First-principles data

formula, case, theory, remark, result
cleavage of the Ga–Sb bond by HCl in water for the Ga(OH)2(H2O)-SbH2 cluster model of GaSb, "route starting with metal binding of the new group, in 1 M pre-associated etchant with 3 extra explicit solvent waters", r²SCAN-D4/SMD//B3LYP-D4, "this method missed its lab check; the change with temperature is unreliable; the metal has fewer neighbors than in many solids, so may react far more easily than its film; the metal may hold too few waters; ωB97M-V's barriers on metals are below measured ones", "log₁₀(k_TST/s⁻¹) per bond (80 °C, [preassociated etchant] = 1 M) -0.6"
Si-C bond-breaking step in the wet etch of SiF3-CH3 (low-k organosilicate glass cluster model) by aqueous F⁻ with NH4⁺, "3 additional explicit water molecules, 1 M preassociated etchant, associative pathway", LC-ωPBE-D3(BJ)/SMD//B3LYP-D4, this method missed its lab check; the change with temperature is unreliable, "log₁₀(k_TST/s⁻¹) per bond (80 °C, [preassociated etchant] = 1 M) -7.4"
the aqueous cleavage of the Si-Si bond of Si(SiH3)2F-SiH3 (a cluster model of silicon) by HF, "3 further explicit waters, etchant at 1 mol/L, associative path", DLPNO-CCSD(T)/CBS//B3LYP-D4 plus ωB97M-V/SMD solvation, this method missed its lab check; the change with temperature is unreliable; the vibrations don't confirm a saddle, base-10 logarithm of the per-bond Eyring rate in s⁻¹ at 80 °C and an etchant concentration of 1 mol L⁻¹ -3.9
neutral In–N bond hydrolysis in In(OH)2(H2O)–NHIn(OH)2(H2O) (InN cluster model) in water, "neat H₂O, hydrolytic route, 3 added explicit H₂O", LC-ωPBE-D3(BJ)/SMD//B3LYP-D4, "this method missed its lab check; the change with temperature is unreliable; the metal has fewer neighbors than in many solids, so may react far more easily than its film; the metal may hold too few waters; ωB97M-V's barriers on metals are below measured ones; forms with a further bridge, which can be much lower, were left out", log10 of the per-bond transition state theory rate in s⁻¹ at 80 °C in pure H2O 3.8; log10 of the per-bond transition state theory rate in s⁻¹ at 160 °C in pure H2O 5.5
OH⁻-induced Ge–Ge cleavage of GeF3-GeH3 in water (cluster model for Ge), "associative pathway, 3 additional explicit waters, etchant concentration 1 mol/L", LC-ωPBE-D3(BJ)/SMD//B3LYP-D4, this method missed its lab check; the change with temperature is unreliable; ωB97M-V's barriers for Ge and SiGe are far above those from measured etch rates, base-10 logarithm of the per-bond Eyring rate in s⁻¹ at 80 °C and an etchant concentration of 1 mol L⁻¹ -9.1
aqueous-phase peracetic acid oxidation of the Si-Ge bond in a SiH2(OH)-GeH3 cluster representing SiGe, "stepwise oxidation mechanism, 3 additional explicit waters, etchant concentration 1 mol/L", PBE0-D3(BJ)/SMD//B3LYP-D4, this method missed its lab check; the change with temperature is unreliable; ωB97M-V's barriers for Ge and SiGe are far above those from measured etch rates, base-10 logarithm of the per-bond Eyring rate in s⁻¹ at 80 °C and an etchant concentration of 1 mol L⁻¹ 1.1
H3O⁺-assisted Si–C bond cleavage by HF in the low-k organosilicate cluster model Si(OSiH3)3-CH3 in aqueous solution, "3 additional explicit water molecules, 1 M preassociated etchant, associative pathway", ωB97M-V/C-PCM//B3LYP-D4, this method missed its lab check; the change with temperature is unreliable, "log₁₀(k_TST/s⁻¹) per bond (80 °C, [preassociated etchant] = 1 M) -16.0"
aqueous-phase acidic hydrolysis of the silicon–nitrogen bond by H3O⁺ in silicon nitride modeled as the Si(NHSiH3)2(OH)-NHSiH3 cluster, "associative pathway, 3 additional explicit waters, etchant concentration 1 mol/L", DLPNO-CCSD(T)/CBS//B3LYP-D4 plus ωB97M-V/SMD solvation, this method missed its lab check; the change with temperature is unreliable; ωB97M-V's Si-N barriers are far below those from measured etch rates, base-10 logarithm of the per-bond Eyring rate in s⁻¹ at 80 °C and an etchant concentration of 1 mol L⁻¹ 3.9; base-10 logarithm of the per-bond Eyring rate in s⁻¹ at 160 °C and an etchant concentration of 1 mol L⁻¹ 3.8
"Si-Ge bond oxidation by H2O2(aq) (SiGe under native oxide, cluster model Si(OSiH3)2(GeH3)-GeH3)", "stepwise oxidation mechanism, 3 additional explicit waters, etchant concentration 1 mol/L", r²SCAN-D4/SMD//B3LYP-D4, this method missed its lab check; the change with temperature is unreliable; ωB97M-V's barriers for Ge and SiGe are far above those from measured etch rates, base-10 logarithm of the per-bond Eyring rate in s⁻¹ at 80 °C and an etchant concentration of 1 mol L⁻¹ 2.4
"aqueous reaction HfF3-OSi(OH)3 + HF (Hf–O cleavage, Hf silicate cluster model)", "with 3 extra explicit water molecules and 1 M etchant, route where the new group first attaches to the metal", PBE0-D3(BJ)/SMD//B3LYP-D4, "this method missed its lab check; the change with temperature is unreliable; the metal has fewer neighbors than in many solids, so may react far more easily than its film; the metal may hold too few waters; ωB97M-V's barriers on metals are below measured ones; forms with a further bridge, which can be much lower, were left out", base-10 logarithm of the per-bond Eyring rate in s⁻¹ at 80 °C and an etchant concentration of 1 mol L⁻¹ 6.6
aqueous oxidation of the Si-Si bond of Si(OH)3-SiH3 (a cluster model of silicon) by peracetic acid with HF, "nonconcerted oxidation, 3 additional explicit H₂O, 1 M preformed etchant complex", ωB97M-V/C-PCM//B3LYP-D4, this method missed its lab check; the change with temperature is unreliable, "log₁₀(k_TST/s⁻¹) per bond (80 °C, [preassociated etchant] = 1 M) -1.6"
the aqueous cleavage of the Ge-Ge bond of Ge(GeH3)F2-GeH3 (a cluster model of germanium) by HF, "3 further explicit waters, etchant at 1 mol/L, direct path with no adduct", ωB97M-V/C-PCM//B3LYP-D4, this method missed its lab check; the change with temperature is unreliable; ωB97M-V's barriers for Ge and SiGe are far above those from measured etch rates, base-10 logarithm of the per-bond Eyring rate in s⁻¹ at 80 °C and an etchant concentration of 1 mol L⁻¹ -13.3
wet-etch step in which liquid water breaks the Si-H bond of the silicon model cluster Si(SiH3)3-H, "extra explicit H2O: 3, medium: pure water, mechanism: associative", r²SCAN-D4/SMD//B3LYP-D4, this method missed its lab check; the change with temperature is unreliable, log10 of the per-bond transition state theory rate in s⁻¹ at 80 °C in pure H2O -6.8; log10 of the per-bond transition state theory rate in s⁻¹ at 160 °C in pure H2O -4.7
HF-promoted hydrolytic cleavage of the B–F bond in the [B(OH)F2-F]⁻ anion in water, "dissociative reaction path, 1 M etchant, 3 added explicit waters", ωB97M-V/C-PCM//B3LYP-D4, "this method missed its lab check; the change with temperature is unreliable; rough, as its top isn't a saddle", base-10 logarithm of the per-bond Eyring rate in s⁻¹ at 80 °C and an etchant concentration of 1 mol L⁻¹ -0.7
aqueous-phase Si–Ge bond scission in the SiGe cluster model SiH2(GeH3)-GeH3 by HF in the presence of HCl, "direct mechanism with no adduct intermediate, 3 additional explicit waters, preformed etchant complex at 1 mol/L", ωB97M-V/C-PCM//B3LYP-D4, this method missed its lab check; the change with temperature is unreliable; ωB97M-V's barriers for Ge and SiGe are far above those from measured etch rates, "log₁₀(k_TST/s⁻¹) per bond (80 °C, [preassociated etchant] = 1 M) -8.9"
aqueous-phase reaction of OH⁻ with Si(OSiH3)(OH)2-Cl (a cluster representing SiO2 with residual chlorine) that breaks the Si–Cl bond, "direct reaction in 1 M etchant without forming an adduct, 3 extra explicit solvent waters", LC-ωPBE-D3(BJ)/SMD//B3LYP-D4, this method missed its lab check; the change with temperature is unreliable, base-10 logarithm of the per-bond Eyring rate in s⁻¹ at 80 °C and an etchant concentration of 1 mol L⁻¹ 5.3